DFT (PBE) gives ordered Mg0.75Zn0.25O [I4/mmm] a formation energy from the elements of -2.4 eV/atom.

DFT (PBEsol) predicts that the (110) surface of Ni2AgSn [Fm-3m] (8.6 Å thin film) has a mean nearest-neighbour (NN) spacing of 2.593 angstrom, a z_max − z_min of the slab's atomic positions of 6.996 angstrom and a shortest interatomic distance of 2.560 angstrom.

DFT (PBE) predicts that Sn2SiGe3N8 [Pm] (remark: doubtful: it includes the strain energy of another functional's geometry) has a formation energy referenced to the P-6 phases of Sn3Ge3N8 and Si3Ge3N8 of 50.67 meV per atom.

PBEsol0 gives the (001) surface of ordered Hf0.5Ti0.5O2 [P2/c] (7.6 Å thin film) an IP of 8.0 eV.